Calculated properties

r2SCAN with HSE06 band edges gives a substitutional Ir impurity at the Si site in alpha-trisilicon tetranitride (space group P31c, #159) (Wyckoff 6c, CN = 4 (N), d_avg = 1.74 Å, growth conditions minimizing the formation energy, with μ_Ir − μ_Ir(element) = -0.07 eV and μ_Si − μ_Si(element) = -1.6 eV) (remark: not converged with the cell's size; not checked against measurements) a defect formation energy at the valence band maximum (q = +2) of 3.48 eV.
LDA gives anatase TiO2 with 2 Sc for Ti and 2 interstitial H in 8 formula units (lowest arrangement found, stress-free, space group P-1, the ideal anatase cell's axes a ≤ b) (remark: not checked against measurements) a length of lattice vector a of 3.768 angstrom, a lattice parameter b of 3.781 angstrom, a lattice parameter c of 9.718 angstrom, a cell volume per formula unit of 34.60 Å3 and a largest cell-angle deviation Δθ_max from 90° of 1.1 degrees.
HSE06 ΔSCF on r2SCAN+rVV10 geometries gives an N atom (in C2H6N; bonded to 2 C, and to Si of the surface) of reacted Ta(NMe2)5 (split into C8H24N4Ta (on O) and C2H6N (on Si)) on dehydrated amorphous SiO2 with strained, exposed Si sites and 1.4 free OH/nm² (coverage 0.69 × 10¹⁴ cm⁻²) (remark: its lab check passed, but had no case like this; one small patch, and a learned potential made the glass; the surface is metastable, as it has a lower form; other products may be lower) a N 1s binding energy (referenced to the vacuum level of the adsorbate-free surface, calibrated to one measured line) of 404.57 eV.
PBEsol on r2SCAN geometries gives Ir-for-Nb substitution in amorphous NbN (averaged over sites) (remark: not checked against measurements; a learned potential made the glass; some hops differ from the host atom's; some hops don't start from their lowest state; sites were chosen for an easy hop of the host's atom) a binding energy to a neighboring Nb vacancy (positive = attractive) of -0.22 eV.
r2SCAN+rVV10 gives a substitutional Gd impurity at the B site in hexagonal boron nitride a number of unpaired electrons outside 4f shells in charge state +1 of 1, a number of unpaired electrons outside 4f shells in charge state 0 of 0.0 and a number of unpaired electrons outside 4f shells in charge state -1 of 1.
rev-vdW-DF2 predicts that Al(N(CH3)2)(acac) adsorbed on Al-terminated RuAl(100) (acac: acetylacetonate) has an Al-O bond length of the adsorbed species of 1.85 angstrom, a length of the longest C-O bond within the adsorbed species of 1.50 angstrom, an Al-N bond length of the adsorbed species of 1.93 angstrom and a C-N bond length of the adsorbed species of 1.48 angstrom.
LAK on r2SCAN geometries predicts that an O atom (bonded to 1 In and 3 Zn; 3.57 Å from the defect) at interstitial H (charge -1; as H on metal; nearest metals In at 1.8 Å, Zn at 1.9 Å, In at 2.5 Å, In at 2.8 Å and Zn at 2.8 Å) in amorphous In-Zn oxide (In:Zn = 1:1) (remark: such values missed their lab check; a learned potential made the glass; usually not the lowest form at this charge) has a C_Q (e²qQ/h) of ¹⁷O of -2.23 MHz.
harmonic transition-state theory on RPBE//rev-vdW-DF2 predicts that the reaction RhF6* + BH2* → RhF5* + BH2F* on Rh(111) (remark: further bonds break past the saddle) has a log10 k_fwd (s⁻¹ per site, unit coverages) at 200 °C of 7.9, a log10 k_fwd (s⁻¹ per site, unit coverages) at 300 °C of 8.8, a log10 k_fwd (s⁻¹ per site, unit coverages) at 400 °C of 9.4 and a common logarithm of the rate constant of the back reaction in s⁻¹ per site, at 300 °C and unit coverages of 1.5.
ωB97X-D3(BJ) gives the transition state of the gas-phase ligand exchange TaCl5 + SiH3N(CH3)2 → Ta(N(CH3)2)Cl4 + SiH3Cl (singlet PES) a Ta-Cl distance (breaking bond) of 2.60 angstrom, a Mayer bond order of the breaking Ta–Cl bond of 0.47, a Si-N distance (breaking bond) of 2.26 angstrom, a Mayer bond order of the breaking Si–N bond of 0.38, a distance between the Ta and N atoms of the bond being made of 2.11 angstrom and a Mayer bond index for the forming Ta-N bond of 0.76.
HSE06 on r2SCAN+rVV10 geometries gives wurtzite GaN with Y on 25% of the cation sites (stress-free, one quasi-random Ga36Y12N48 cell, lowest unconstrained path found for polarization reversal in 48 formula units) (remark: not checked against measurements) a polarization reversal barrier of 76.6 meV per formula unit.
B3LYP-D4/C-PCM predicts that the third transition state for Si–N bond breaking in silicon nitride wet etching by aqueous HF (cluster model Si(NH2)3-NHSiH3) (3 further explicit waters, etchant at 1 mol/L, associative path; at this point: H transfer) has a d(Si–N) for the bond to the leaving group of 2.023 angstrom and a magnitude of the imaginary wavenumber of 612 1/cm.
HSE06 on r2SCAN geometries predicts that a Ga atom (bonded to 5 O; 2.01 Å from the defect) at an O vacancy (charge +2; the missing O was bonded to 2 In and 2 Ga; nearest metals Ga at 2.0 Å, Ga at 2.3 Å, In at 2.5 Å, In at 2.5 Å and Ga at 3.0 Å) in InGaZnO4 (amorphous, quench rate = 3 K/ps) (remark: such values missed their lab check; a learned potential made the glass) has a ⁷¹Ga quadrupolar coupling constant C_Q of 13.2 MHz.